Computed values

| Crystal | Symmetry | System | Functional | Remark | Result |
|---|---|---|---|---|---|
| orthorhombic Cu3NbSe2S2 | Cmm2 | substitutional fluorine impurity at the sulfur site (F_{S}) | HSE | - | (+/0) level relative to the valence band maximum 1.43 eV; donor ionization energy (+/0) 0.89 eV |
| spinel ZnGa2O4 | Fd-3m | Cl on O's site | HSE | - | (+/0) level relative to the valence band maximum 4.37 eV; donor ionization energy (+/0) 0.03 eV |
| TmAgSe2 | P212121 | Br on Se's site, site 4a at 0.23 0.58 0.73 | HSE | 4f levels left out | (+/0) level relative to the valence band maximum 2.01 eV; donor ionization energy (+/0) 0.04 eV |
| SrCuTeF | P4/nmm | Cu vacancy | r²SCAN with HSE06 band edges | - | acceptor ionization energy (0/-) 0.08 eV; (0/-) level's depth below the conduction band minimum 2.46 eV |
| monoclinic CuNb3O8 | P21/c | niobium self-interstitial (Nb_{i}) | r²SCAN with HSE06 band edges | - | (+/0) level relative to the valence band maximum 1.33 eV; donor ionization energy (+/0) 0.44 eV; acceptor ionization energy (0/-) 1.40 eV; (0/-) level's depth below the conduction band minimum 0.38 eV |
| monoclinic Sr2Zr3O8 | C2/m | oxygen self-interstitial (O_{i}) | HSE | further charges may be stable | (3+/2+) level relative to the valence band maximum 0.32 eV; (3+/2+) level's depth below the conduction band minimum 5.18 eV; (2+/0) level relative to the valence band maximum 0.96 eV; (2+/0) level's depth below the conduction band minimum 4.55 eV; (0/2-) level relative to the valence band maximum 2.66 eV; (0/2-) level's depth below the conduction band minimum 2.85 eV |
| AuGaS2 | Cc | Si on Ga's site | DD-RSH-CAM | - | (+/-) level relative to the valence band maximum 2.10 eV; (+/-) level's depth below the conduction band minimum 0.50 eV; (-/2-) level relative to the valence band maximum 2.54 eV; (-/2-) level's depth below the conduction band minimum 0.07 eV |
| Rb2(OH)Br | P21/m | interstitial Br | r²SCAN+rVV10 with HSE06 band edges | - | (+/0) level relative to the valence band maximum 1.69 eV; donor ionization energy (+/0) 3.36 eV; acceptor ionization energy (0/-) 1.84 eV; (0/-) level's depth below the conduction band minimum 3.21 eV |